Simulation summary

[r2SCAN meta-GGA] Al6CuCo5 (No. 65), substitutional Mn impurity at the Co site (Mn_Co) (site 3 of 3), 20% Mn doping: DOS near E_F (about ±0.4 eV) = 0.493 states/eV per atom, spin polarization ratio near the Fermi energy = -4.42 %, total spin moment m_s of the cell = 4.65 μB, maximum site-projected spin moment = 2.817 μB
[HSE06 hybrid DFT] Sn2Ba3O7 (No. 65), substitutional Cl impurity at the O site (Cl_O) (site 4 of 4), sublattice concentration 1/14: calculated max. energy gap near E_F = 2.083 eV, calculated gap between the highest occupied and lowest unoccupied levels = 0.000 eV
[HSE06 hybrid DFT] (10-10) Al3RhSc3Si2 surface (No. 189), 17.1 Å thick: vacuum work function = 3.47 eV
[OFR2] GaIn2La6Ge (No. 22): calculated VBM–CBM gap = 0.00 eV
[DFT-LDA] TiWSi2C4 (No. 156): DOS near E_F (about ±0.4 eV) = 0.278 states/eV per atom
[optPBE-vdW] MoW3C4 (No. 187), neutral missing C atom (v_C) (next to 3 Mo and 3 W), 32 atoms per supercell: DOS near E_F (about ±0.4 eV) = 0.260 states/eV per atom
[vdW-DF-cx] LuHCl (No. 166) (remark: doubtful: it includes the strain energy of another functional's geometry): E_f = -1.47 eV/atom
[N12] Al2Au2Sr (No. 129): calculated VBM–CBM gap = 0.00 eV
[MS0] PbS (No. 194), substitutional Bi impurity at the Pb site (Bi_Pb), sublattice concentration 1/18 (remark: doubtful: it includes the strain energy of another functional's geometry): ΔE_sub = 1.12 eV
[GGA-PBEsol] PdCaAs (No. 38): DOS near E_F (about ±0.4 eV) = 0.444 states/eV per atom
[rev-vdW-DF2] W4SeS2Te5 (Cm): volume = 23.3 Å^3/atom
[mTASK] Hf2ZrS3Se3 (P31m), sheet, 1 layer: calculated direct band gap = 2.392 eV
[HSE12s] BiCuBa2O6 (No. 139): calculated max. energy gap near E_F = 1.167 eV, calculated gap between the highest occupied and lowest unoccupied levels = 1.167 eV
[GGA-PBEsol] AlYCO (No. 186): lowest optical phonon frequency at Γ (imaginary shown as negative) = 101.8 cm⁻¹
[r2SCAN meta-GGA] (010) PdFe3Mn2 surface (No. 12), 5.3 Å thick (remark: doubtful: it includes the strain energy of another functional's geometry): E_surf = 1.35 J m⁻²
[DFT-LDA] α-PbO2-type CaCl2, substitutional Bi impurity at the Ca site (Bi_Ca), sublattice concentration 1/8: total spin moment m_s of the cell = 1 μB, maximum site-projected spin moment = 0.318 μB
[HSE06 hybrid DFT] La2MgSiO6 (No. 87), substitutional Au impurity at the Mg site (Au_Mg), sublattice concentration 1/4 (remark: doubtful): calculated max. energy gap near E_F = 2.342 eV
[PBEsol+DMFT] Zn6AuCoPt8 (No. 65): largest screened d-shell local moment in the paramagnetic phase = 1.911 μB, maximum short-time (τ = 0) d-shell moment = 2.005 μB
[r²SCAN+rVV10] Cu7Si (No. 71): DOS near E_F (about ±0.4 eV) = 0.266 states/eV per atom
[HSE12s] SnTiS4 (No. 164): calculated max. energy gap near E_F = 1.167 eV, calculated gap between the highest occupied and lowest unoccupied levels = 1.167 eV
[HSE06 hybrid DFT] (100) AuSrP surface (No. 71), 4.3 Å thick: electron affinity χ = 2.84 eV
[GGA-PBEsol] AuPtCaSr, (110)-oriented film, thickness ≈ 8 Å: a-axis lattice constant = 5.091 Å, b lattice parameter = 7.199 Å, mean nearest-neighbour (NN) spacing = 3.017 Å, thickness between the outermost atoms = 5.510 Å
[PET-OMAD-S (machine-learned potential)] Cu2Y2Se (No. 187): volume = 20.8 Å^3/atom
[GGA-PBEsol] CaPtAl (Pbcm), neutral Pt-on-Al antisite, 24-atom cell: DOS near E_F (about ±0.4 eV) = 0.441 states/eV per atom